Relaxed structures from a DFT study of a Ga dangling bond (backed by three As) near the interface of Al2O3 on In0.5Ga0.5As(110)

They can include metastable forms and reference structures, such as a clean host or a free molecule. Learned potentials proposed many of the starting structures, and made any amorphous part.

A reaction's end (Al60As54Ga30H5In24O90, charge +1), relaxed in r2SCAN:
263
Lattice="11.849 0 0 0 12.4576 0 0.4713 -0.3127 30.4117" pbc="T T T"
As 1.656 4.138 0.123
As 1.624 8.245 0.168
As 7.351 8.27 0.17
As 1.636 -0.002 0.294
As 7.813 4.153 0.429
Ga 3.092 6.207 0.471
Ga 9.061 1.91 0.65
Ga 8.887 6.465 0.663
Ga 8.925 10.035 0.729
Ga 2.733 10.311 0.792
As 7.719 12.289 0.795
Ga 2.769 2.113 0.851
H 8.529 12.303 2.076
In 0.221 4.138 2.334
In 0.272 8.231 2.42
In 6.112 4.177 2.488
In 6.05 8.221 2.455
In 0.165 12.368 2.477
As 10.486 2.041 2.625
As 4.455 2.128 2.617
As 4.428 6.174 2.568
As 10.438 6.209 2.551
As 4.399 10.268 2.591
As 10.444 10.252 2.636
In 5.839 12.407 2.688
Ga 9 2.026 4.64
As 1.691 4.125 4.559
As 7.663 4.114 4.609
Ga 3.121 6.161 4.644
Ga 9.036 6.192 4.623
As 1.739 8.226 4.604
As 7.634 8.247 4.57
Ga 8.992 10.32 4.648
As 1.729 12.405 4.606
Ga 3.06 2.062 4.682
Ga 3.067 10.314 4.673
As 7.603 12.408 4.66
In 0.121 -0.046 6.671
As 4.443 2.035 6.746
As 10.364 2.02 6.712
In 0.111 4.099 6.65
In 6.064 4.099 6.697
As 4.456 6.164 6.718
As 10.368 6.175 6.71
In 6.056 8.238 6.669
In 0.109 8.251 6.651
As 4.465 10.323 6.706
As 10.368 10.336 6.7
In 6.043 -0.041 6.764
As 1.7 8.255 8.742
Ga 3.073 10.325 8.74
As 1.714 -0.05 8.761
As 7.648 -0.046 8.832
Ga 3.064 2.038 8.808
Ga 9.016 2.024 8.797
As 1.691 4.101 8.761
As 7.651 4.092 8.795
Ga 3.061 6.174 8.752
Ga 9.013 6.171 8.788
As 7.659 8.248 8.756
Ga 9.009 10.335 8.763
In 11.97 -0.049 10.835
As 4.452 6.161 10.796
In 6.049 8.229 10.818
In 11.959 8.255 10.825
As 4.479 10.321 10.771
As 10.353 10.335 10.837
In 6.033 -0.032 10.9
As 4.43 2.027 10.899
As 10.358 2.023 10.894
In 6.046 4.09 10.868
In 11.975 4.084 10.866
As 10.375 6.162 10.878
Ga 3.146 10.295 12.816
Ga 8.907 10.355 12.843
As 1.778 -0.09 12.898
As 1.759 4.089 12.94
Ga 3.119 6.157 12.851
Ga 8.997 6.161 12.941
As 1.758 8.237 12.873
As 7.622 8.223 12.92
As 7.569 -0.012 13.024
Ga 3.116 2.016 13.007
Ga 8.959 2.038 12.955
As 7.59 4.113 13
In 11.797 -0.106 14.739
As 4.62 10.373 14.818
In 11.94 8.303 14.881
As 10.26 10.273 14.857
As 10.431 2.058 14.967
In 12.032 4.102 15.016
As 4.385 6.157 14.972
As 10.417 6.166 14.996
In 6.053 8.173 15.017
In 6.014 4.075 15.128
As 4.43 2.005 15.182
In 6.25 0.019 15.344
H 2.747 11.99 16.262
Ga 2.639 6.44 16.687
Ga 3.172 9.941 16.673
As 1.494 0.139 16.9
Ga 8.929 10.272 16.934
As 7.928 3.842 16.994
Ga 9.024 6.031 17.028
Ga 2.797 2.215 17.053
As 1.348 8.452 17.131
As 7.579 8.072 17.176
Ga 9.603 1.797 17.305
As 1.462 4.33 17.32
As 7.835 -0.009 17.467
H 3.879 10.505 17.956
H 7.17 3.974 18.299
O 3.584 6.644 18.342
O 10.344 9.972 18.286
O 10.838 2.828 18.462
O 3.413 1.468 18.88
O 9.975 5.547 18.871
O 10.556 0.475 18.98
O 4.992 4.065 19.146
Al 11.341 4.447 19.13
Al 10.996 11.32 19.215
Al 2.151 0.139 19.294
Al 3.804 5.284 19.419
Al 3.867 7.841 19.606
Al 7.044 8.441 19.625
O 5.151 9.039 19.567
Al 9.746 9.09 19.726
O 8.06 9.869 19.687
O 0.833 11.173 19.664
O 8.762 7.655 19.885
Al 11.19 1.812 19.964
Al 4.036 2.681 20.005
O 6.276 11.556 20.078
O 2.779 4.08 20.233
O 3.218 11.276 20.239
O 1.133 1.347 20.269
Al 9 6.023 20.272
O 2.295 8.361 20.349
O 5.94 2.288 20.416
Al 6.252 4.006 20.409
O 0.704 5.689 20.418
Al 4.87 10.607 20.368
O 4.529 6.497 20.539
Al 1.89 10.106 20.532
O 7.35 5.383 20.55
O 11.295 8.539 20.658
Al 6.321 0.667 20.776
O 10.946 3.593 20.755
O 10.09 10.744 20.759
Al 8.099 11.19 20.774
Al 0.786 7.383 20.911
O 8.057 0.518 21.106
O 6.688 7.948 21.392
Al 1.665 4.602 21.507
Al 5.945 6.312 21.625
O 10.678 1.164 21.676
O 3.555 2.135 21.68
Al 1.865 1.771 21.812
O 5.444 4.49 21.924
O 9.831 5.922 21.885
Al 11.178 9.939 21.985
O 5.236 0.394 22.083
O 1.189 9.973 22.147
O 4.976 10.168 22.122
Al 9.022 1.395 22.237
Al 10.215 4.188 22.263
O 7.765 10.475 22.401
O 1.142 3.187 22.53
O 8.75 3.128 22.612
Al 6.462 9.245 22.567
O 2.626 5.435 22.723
O 0.569 7.074 22.716
O 1.419 0.482 22.967
Al 4.822 1.959 23.014
Al 10.629 7.136 23.025
Al 11.471 0.406 23.066
O 5.201 6.585 23.188
O 10.413 8.865 23.177
O 11.031 11.227 23.303
Al 4.752 11.593 23.257
Al 4.325 5.019 23.357
O 8.945 0.424 23.715
O 11.141 4.381 23.739
Al 1.962 9.656 23.72
O 2.892 8.174 23.825
O 6.451 1.947 23.895
Al 1.965 6.611 23.93
Al 7.958 11.376 23.966
Al 7.594 3.284 24.119
O 4.272 3.404 24.059
O 3.203 10.884 24.146
O 4.088 0.72 24.169
O 6.138 8.727 24.194
O 6.257 11.671 24.194
Al 0.472 2.985 24.324
O 11.181 1.551 24.368
Al 4.526 7.645 24.417
Al 2.343 0.551 24.503
O 6.927 4.745 24.648
O 10.126 6.705 24.643
Al 10.709 10.021 24.605
O 3.592 6.02 24.92
O 0.689 9.662 24.91
O 2.064 2.227 24.967
O 8.858 10.251 24.962
Al 9.507 1.265 25.239
Al 5.999 0.64 25.295
Al 11.236 5.326 25.288
O 8.823 2.906 25.354
O 0.905 6.392 25.402
Al 3.693 2.783 25.599
O 12.093 3.829 25.883
Al 6.553 8.504 25.915
O 7.726 0.445 25.963
Al 3.326 11.022 25.991
O 2.049 -0.212 26.055
O 7.523 7.006 26.078
O 4.817 8.174 26.137
Al 9.273 7.026 26.178
O 5.024 1.8 26.348
Al 6.852 5.305 26.283
O 4.939 11.468 26.31
O 10.771 10.315 26.373
Al 3.777 5.603 26.655
O 2.989 3.981 26.755
O 10.194 5.638 26.78
O 2.518 9.702 26.829
Al 0.651 9.943 26.774
Al 8.983 10.093 26.796
O 10.091 1.407 26.887
O 7.135 9.817 26.935
O 5.373 5.424 27.072
Al 8.989 3.049 27.159
Al 1.18 6.818 27.153
Al 1.322 3.665 27.291
O 9.449 8.368 27.301
O 2.899 6.957 27.442
O 7.736 4.308 27.48
Al 3.733 8.561 27.533
O 12.145 8.275 27.588
Al 7.927 0.336 27.735
Al 5.758 10.735 27.704
Al 1.76 0.307 27.847
O 0.947 1.962 27.833
O 0.738 5.275 27.963
O 0.495 11.446 27.969
O 9.08 11.461 27.988
Al 4.968 1.214 28.098
O 3.404 0.542 28.241
O 6.287 -0.121 28.305
Al 11.088 1.846 28.254
O 8.035 1.99 28.269
O 10.406 3.497 28.325
Al 10.854 5.202 28.371
O 4.731 9.588 28.492
Al 10.667 8.25 28.637
Al 10.725 11.475 28.802
Al 6.949 3.326 28.854
O 5.426 2.578 29.039
O 10.511 6.603 29.366
O 10.697 0.702 29.515
O 10.584 9.808 29.505
H 4.639 5.904 29.74

A reaction's end (Al60As54Ga30H5In24O90, charge +1), relaxed in r2SCAN:
263
Lattice="11.849 0 0 0 12.4576 0 0.4713 -0.3127 30.4117" pbc="T T T"
As 1.669 4.146 0.114
As 1.633 8.251 0.161
As 7.353 8.273 0.172
As 1.649 0.008 0.286
As 7.815 4.155 0.428
Ga 3.104 6.215 0.465
Ga 9.064 1.912 0.65
Ga 8.888 6.468 0.665
Ga 8.929 10.035 0.732
Ga 2.787 2.123 0.838
Ga 2.746 10.318 0.774
As 7.724 12.291 0.793
H 8.537 12.306 2.071
In 0.233 4.145 2.325
In 0.282 8.236 2.413
In 6.122 4.184 2.49
As 10.448 6.214 2.546
In 6.058 8.228 2.457
In 0.178 12.375 2.467
As 10.498 2.047 2.616
As 4.467 2.135 2.611
As 4.438 6.181 2.564
As 4.408 10.276 2.578
As 10.457 10.258 2.63
In 5.848 12.413 2.684
As 1.742 -0.044 4.597
Ga 9.016 2.035 4.632
As 1.704 4.133 4.551
As 7.679 4.122 4.605
Ga 3.133 6.169 4.64
Ga 9.05 6.2 4.62
As 1.752 8.233 4.596
As 7.65 8.255 4.566
Ga 9.008 10.329 4.643
As 7.619 -0.041 4.65
Ga 3.073 2.07 4.675
Ga 3.079 10.322 4.659
In 0.128 4.11 6.644
In 0.126 8.259 6.646
In 0.138 -0.036 6.665
As 4.46 2.046 6.736
As 10.382 2.031 6.702
In 6.081 4.109 6.694
As 4.477 6.175 6.708
As 10.384 6.185 6.706
In 6.075 8.248 6.665
As 4.484 10.333 6.686
As 10.386 10.345 6.693
In 6.061 -0.03 6.752
As 1.718 4.118 8.749
Ga 3.089 6.187 8.745
As 1.725 8.264 8.731
Ga 3.094 10.336 8.717
As 1.735 -0.039 8.75
As 7.67 -0.032 8.816
Ga 9.035 2.041 8.785
Ga 3.084 2.05 8.797
As 7.67 4.109 8.79
Ga 9.034 6.186 8.787
As 7.676 8.261 8.753
Ga 9.028 10.347 8.755
As 4.498 10.331 10.743
In 11.988 -0.032 10.823
As 4.473 6.175 10.797
In 6.073 8.241 10.821
In 11.993 8.272 10.819
As 10.381 10.345 10.823
In 6.048 -0.017 10.875
As 4.452 2.045 10.887
As 10.4 2.053 10.866
In 6.074 4.103 10.87
In 12.009 4.112 10.855
As 10.4 6.184 10.877
Ga 3.131 6.183 12.847
Ga 3.155 10.349 12.779
Ga 8.941 10.361 12.83
As 1.785 -0.057 12.886
Ga 9.032 2.063 12.936
As 1.78 4.108 12.938
Ga 9.014 6.185 12.939
As 7.63 8.243 12.936
As 1.775 8.27 12.883
As 7.648 0.023 12.95
Ga 3.144 2.034 12.997
As 7.632 4.123 12.996
As 4.73 10.475 14.695
In 11.873 -0.115 14.797
In 11.909 8.303 14.866
As 10.273 10.299 14.861
As 10.467 2.037 14.983
In 12.052 4.087 15.015
As 4.404 6.184 14.963
As 10.43 6.152 15.007
In 6.043 8.225 15.04
In 6.044 4.111 15.116
In 6.365 0.099 15.248
As 4.481 2.027 15.154
H 2.649 9.073 16.067
Ga 3.42 10.897 16.623
Ga 2.652 6.354 16.682
As 1.605 -0.009 16.915
Ga 8.928 10.27 16.931
Ga 2.841 2.095 17.035
As 7.936 3.832 16.995
Ga 9.019 6.023 17.029
As 1.535 8.528 17.007
As 7.582 8.073 17.176
Ga 9.627 1.767 17.328
As 1.48 4.252 17.316
As 7.828 -0.006 17.443
H 4.251 10.664 17.92
H 7.152 3.981 18.284
O 3.56 6.607 18.343
O 10.341 9.963 18.29
O 10.841 2.823 18.476
O 3.404 1.446 18.905
O 9.978 5.548 18.879
O 10.498 0.48 19.012
Al 11.336 4.44 19.144
O 4.98 4.05 19.158
Al 10.97 11.327 19.218
Al 2.105 0.134 19.303
Al 3.791 5.265 19.435
Al 3.836 7.827 19.585
Al 7.025 8.436 19.617
O 5.12 9.025 19.551
Al 9.728 9.088 19.731
O 8.04 9.866 19.678
O 0.788 11.172 19.712
O 8.745 7.651 19.889
Al 11.171 1.811 19.983
Al 4.022 2.667 20.018
O 6.26 11.547 20.08
O 2.764 4.066 20.246
O 3.189 11.244 20.214
O 1.11 1.348 20.287
Al 8.988 6.018 20.275
O 2.257 8.338 20.33
Al 4.848 10.598 20.347
O 5.929 2.279 20.436
Al 6.241 3.996 20.419
O 0.691 5.677 20.418
O 7.337 5.375 20.549
O 4.504 6.495 20.54
Al 1.864 10.086 20.531
O 11.284 8.526 20.653
Al 6.302 0.654 20.786
O 10.926 3.589 20.768
O 10.064 10.73 20.764
Al 8.08 11.178 20.778
Al 0.767 7.368 20.931
O 8.038 0.506 21.116
O 6.665 7.945 21.383
Al 1.651 4.592 21.518
Al 5.922 6.31 21.621
O 10.66 1.162 21.691
O 3.538 2.131 21.696
Al 1.849 1.767 21.826
O 5.43 4.49 21.928
O 9.813 5.916 21.892
Al 11.167 9.933 21.983
O 5.211 0.382 22.086
O 4.955 10.161 22.11
Al 9.002 1.386 22.245
O 1.179 9.947 22.153
Al 10.192 4.181 22.275
O 7.746 10.461 22.402
O 1.124 3.183 22.543
O 8.729 3.119 22.62
Al 6.438 9.238 22.561
O 2.614 5.427 22.73
O 0.551 7.055 22.726
O 1.405 0.475 22.979
Al 4.807 1.947 23.023
Al 10.61 7.128 23.032
Al 11.455 0.4 23.076
O 5.187 6.582 23.19
O 10.403 8.858 23.175
O 11.021 11.218 23.303
Al 4.736 11.579 23.256
Al 4.317 5.013 23.364
O 8.93 0.411 23.722
Al 1.951 9.646 23.727
O 11.118 4.372 23.75
O 2.877 8.162 23.831
O 6.437 1.934 23.897
Al 1.953 6.6 23.939
Al 7.942 11.362 23.965
Al 7.574 3.274 24.127
O 4.262 3.398 24.065
O 4.074 0.71 24.181
O 6.12 8.723 24.193
O 3.196 10.869 24.151
O 6.242 11.659 24.193
Al 0.454 2.978 24.335
O 11.166 1.542 24.381
Al 4.512 7.64 24.421
Al 2.329 0.549 24.513
Al 10.698 10.012 24.606
O 6.906 4.736 24.655
O 10.112 6.701 24.652
O 3.584 6.012 24.926
O 0.677 9.654 24.914
O 2.051 2.224 24.976
O 8.845 10.238 24.962
Al 9.487 1.254 25.246
Al 5.98 0.624 25.301
Al 11.222 5.321 25.297
O 8.805 2.897 25.359
O 0.893 6.384 25.409
Al 3.683 2.778 25.606
O 12.08 3.825 25.892
Al 6.54 8.502 25.914
O 7.711 0.435 25.969
Al 3.318 11.018 25.994
O 2.036 -0.22 26.06
O 7.509 7.003 26.08
O 4.806 8.171 26.141
Al 9.258 7.022 26.184
Al 6.838 5.301 26.288
O 4.931 11.469 26.312
O 5.018 1.799 26.354
O 10.758 10.313 26.373
Al 3.766 5.598 26.662
O 2.979 3.976 26.761
O 10.179 5.634 26.787
O 2.509 9.698 26.833
Al 0.64 9.94 26.777
Al 8.971 10.09 26.797
O 10.074 1.399 26.893
O 7.123 9.813 26.936
O 5.362 5.422 27.082
Al 8.975 3.044 27.164
Al 1.169 6.814 27.159
Al 1.313 3.661 27.299
O 9.438 8.365 27.305
O 2.888 6.953 27.446
O 7.724 4.305 27.485
Al 3.722 8.557 27.538
O 12.134 8.272 27.59
Al 7.917 0.332 27.74
Al 5.749 10.732 27.707
O 0.937 1.957 27.837
Al 1.75 0.301 27.855
O 0.727 5.271 27.969
O 0.485 11.441 27.972
O 9.069 11.455 27.991
Al 4.961 1.212 28.102
O 3.397 0.542 28.235
O 6.277 -0.125 28.311
Al 11.078 1.841 28.253
O 8.021 1.987 28.274
O 10.396 3.491 28.327
Al 10.843 5.197 28.375
O 4.719 9.588 28.496
Al 10.657 8.248 28.638
Al 10.715 11.471 28.803
Al 6.939 3.324 28.861
O 5.416 2.574 29.05
O 10.505 6.6 29.369
O 10.692 0.698 29.516
O 10.58 9.805 29.505
H 4.655 5.914 29.738

A reaction's end (Al60As54Ga30H5In24O90, charge +1), relaxed in r2SCAN:
263
Lattice="11.849 0 0 0 12.4576 0 0.4713 -0.3127 30.4117" pbc="T T T"
As 1.653 4.13 0.121
As 1.623 8.235 0.166
As 7.349 8.274 0.166
As 1.631 12.443 0.298
As 7.817 4.163 0.436
Ga 3.09 6.195 0.469
Ga 9.064 1.919 0.649
Ga 8.889 6.475 0.663
Ga 8.921 10.043 0.724
Ga 2.761 2.101 0.846
Ga 2.733 10.3 0.789
As 7.721 12.295 0.793
H 8.529 12.309 2.075
In 0.217 4.126 2.33
In 0.271 8.219 2.417
In 6.047 8.207 2.448
In 6.109 4.163 2.486
As 10.438 6.199 2.549
In 0.159 12.353 2.477
As 10.484 2.028 2.627
As 4.453 2.113 2.608
As 4.426 6.158 2.565
As 10.44 10.237 2.632
As 4.397 10.252 2.589
In 5.835 12.391 2.679
Ga 8.996 1.998 4.639
As 1.688 4.099 4.554
As 7.66 4.085 4.606
Ga 3.119 6.134 4.64
Ga 9.031 6.165 4.615
As 1.739 8.2 4.6
As 7.628 8.219 4.565
Ga 8.987 10.292 4.641
As 1.725 12.379 4.606
Ga 3.057 2.035 4.671
Ga 3.063 10.289 4.671
As 7.599 12.38 4.652
In 0.106 4.061 6.642
In 0.105 8.211 6.642
As 4.438 1.995 6.734
As 10.36 1.981 6.712
In 6.061 4.059 6.693
As 4.455 6.124 6.712
As 10.364 6.136 6.699
In 6.051 8.199 6.663
As 4.461 10.285 6.705
As 10.363 10.295 6.691
In 0.114 12.371 6.67
In 6.039 12.378 6.753
Ga 3.06 6.122 8.744
As 1.697 8.2 8.732
Ga 3.063 10.274 8.734
Ga 3.049 1.983 8.787
Ga 9.013 1.976 8.797
As 7.647 4.043 8.791
As 1.687 4.051 8.751
Ga 9.011 6.121 8.775
As 7.653 8.198 8.751
Ga 9.005 10.283 8.753
As 1.702 12.353 8.763
As 7.646 12.361 8.819
In 11.963 -0.11 10.845
As 4.449 6.099 10.79
In 6.047 8.164 10.815
In 11.96 8.192 10.815
As 4.473 10.257 10.766
As 10.353 10.27 10.822
In 6.019 -0.087 10.873
As 4.411 1.962 10.871
As 10.36 1.967 10.895
In 6.03 4.014 10.855
In 11.978 4.026 10.86
As 10.37 6.096 10.861
Ga 3.115 6.096 12.842
Ga 3.118 10.252 12.796
Ga 8.907 10.285 12.822
As 1.756 4.028 12.94
Ga 8.949 6.04 12.892
As 7.625 8.14 12.911
As 1.749 8.177 12.879
As 1.763 12.312 12.915
As 7.581 -0.084 12.977
Ga 3.112 1.951 12.982
Ga 8.982 1.961 12.968
As 7.552 4.003 12.995
As 4.766 10.325 14.704
In 11.782 8.159 14.758
As 10.252 10.23 14.835
In 11.856 12.269 14.836
As 10.335 6.008 14.935
As 10.455 1.962 15
In 12.041 4.014 15.031
As 4.362 6.115 14.974
In 6.095 8.075 15.04
As 4.457 1.932 15.136
In 6.002 4.038 15.154
In 6.32 0.022 15.31
H 3.758 10.225 15.873
Ga 2.582 6.298 16.675
Ga 8.954 10.245 16.929
Ga 2.875 1.963 17.035
As 7.927 3.789 17.007
Ga 9.018 5.985 17.035
As 1.588 12.267 16.973
As 0.919 8.021 17.108
Ga 2.314 9.936 17.108
As 7.607 8.046 17.194
As 1.503 4.131 17.319
Ga 9.635 1.736 17.354
As 7.839 -0.051 17.451
H 3.436 9.562 18.216
H 7.166 3.901 18.314
O 3.536 6.671 18.284
O 10.369 10.008 18.293
O 10.819 2.84 18.483
O 3.418 1.461 18.911
O 9.973 5.551 18.865
O 10.5 0.507 19.025
O 4.981 4.11 19.127
Al 11.345 4.457 19.137
Al 11.011 11.363 19.222
Al 2.129 0.157 19.338
Al 3.811 5.356 19.41
Al 3.859 7.965 19.453
Al 7.064 8.482 19.638
O 5.229 9.101 19.573
Al 9.765 9.128 19.737
O 8.081 9.909 19.686
O 0.824 11.185 19.761
O 8.784 7.69 19.88
Al 11.177 1.844 19.991
Al 4.025 2.731 19.998
O 6.296 11.606 20.09
O 2.791 4.138 20.231
O 3.243 11.286 20.232
O 1.123 1.379 20.29
Al 9.003 6.054 20.265
O 2.285 8.384 20.326
O 5.933 2.336 20.424
Al 6.246 4.057 20.386
O 0.693 5.705 20.402
O 4.547 6.616 20.449
Al 4.906 10.642 20.4
O 7.349 5.425 20.525
Al 1.922 10.12 20.582
O 11.3 8.57 20.675
Al 6.327 0.715 20.79
O 10.943 3.619 20.767
O 10.097 10.778 20.772
Al 8.116 11.23 20.779
Al 0.79 7.406 20.89
O 8.062 0.564 21.118
O 6.724 7.986 21.405
Al 1.668 4.641 21.504
Al 5.914 6.381 21.584
O 10.68 1.2 21.698
O 3.552 2.174 21.677
Al 1.865 1.811 21.826
O 5.416 4.566 21.884
O 9.831 5.955 21.882
Al 11.195 9.973 21.992
O 5.233 0.425 22.088
O 4.991 10.2 22.146
O 1.209 9.989 22.183
Al 9.025 1.435 22.253
Al 10.212 4.226 22.27
O 7.774 10.515 22.408
O 1.146 3.23 22.535
O 8.749 3.166 22.624
Al 6.482 9.274 22.58
O 2.631 5.474 22.717
O 0.574 7.092 22.705
O 1.425 0.517 22.978
Al 4.82 1.991 23.012
Al 10.635 7.171 23.018
Al 11.476 0.439 23.082
O 5.183 6.643 23.158
O 10.427 8.9 23.187
Al 4.332 5.064 23.343
O 11.044 11.259 23.316
Al 4.76 11.628 23.274
O 8.951 0.459 23.728
O 11.14 4.411 23.744
O 2.894 8.206 23.847
Al 1.972 9.687 23.753
O 6.455 1.984 23.893
Al 1.968 6.645 23.924
O 4.281 3.444 24.045
Al 7.966 11.41 23.972
Al 7.596 3.322 24.127
O 4.091 0.757 24.175
O 6.153 8.755 24.206
O 3.213 10.919 24.164
O 6.266 11.711 24.206
Al 0.475 3.022 24.328
O 11.188 1.585 24.382
Al 4.534 7.679 24.419
Al 2.349 0.588 24.513
O 10.132 6.737 24.64
Al 10.715 10.053 24.616
O 6.912 4.777 24.656
O 3.612 6.048 24.917
O 0.693 9.695 24.932
O 2.071 2.266 24.968
O 8.863 10.285 24.971
Al 9.512 1.302 25.249
Al 6.01 0.685 25.298
Al 11.242 5.36 25.288
O 8.824 2.943 25.362
O 0.914 6.423 25.4
Al 3.702 2.825 25.59
O 12.099 3.865 25.887
Al 6.559 8.534 25.926
O 7.731 0.487 25.973
Al 3.332 11.06 26.007
O 2.055 -0.173 26.065
O 7.529 7.035 26.084
O 4.823 8.207 26.142
Al 9.279 7.057 26.175
O 5.027 1.838 26.349
Al 6.854 5.338 26.292
O 4.944 11.503 26.323
O 10.772 10.348 26.386
Al 3.786 5.638 26.654
O 2.998 4.016 26.752
O 10.203 5.672 26.78
O 2.523 9.739 26.843
Al 0.653 9.974 26.788
Al 8.986 10.124 26.804
O 10.095 1.442 26.896
O 7.139 9.848 26.947
O 5.378 5.463 27.088
Al 8.992 3.082 27.168
Al 1.187 6.848 27.153
Al 1.332 3.696 27.291
O 9.453 8.396 27.302
O 2.905 6.991 27.441
O 7.739 4.342 27.488
Al 3.74 8.593 27.536
O 12.15 8.303 27.593
Al 7.929 0.369 27.743
Al 5.763 10.767 27.714
O 0.951 1.995 27.835
Al 1.763 0.341 27.852
O 0.748 5.306 27.966
O 0.498 11.48 27.975
O 9.08 11.494 27.995
Al 4.97 1.247 28.1
O 6.29 -0.088 28.314
O 3.406 0.578 28.255
Al 11.093 1.88 28.26
O 8.039 2.023 28.277
O 10.411 3.53 28.332
Al 10.863 5.233 28.37
O 4.736 9.617 28.502
Al 10.67 8.275 28.637
Al 10.726 11.503 28.805
Al 6.951 3.357 28.859
O 5.427 2.612 29.04
O 10.515 6.628 29.369
O 10.699 0.732 29.52
O 10.584 9.833 29.504
H 4.638 5.894 29.74
